Computed values

formula & space group & method & formation enthalpy [eV per atom] \\
\hline
NdKO$_2$ & R$\bar{3}$m & r²SCANh & -2.8 \\
Ga$_3$Pd$_{32}$Te$_9$ & R3 & DFT-r2SCAN & -0.3 \\
Bi$_5$In$_4$Ba$_5$ & P4nc & r²SCAN+rVV10 & -0.9 \\
RhLaSe$_3$ & Pnma & r²SCAN+rVV10 & -1.4 \\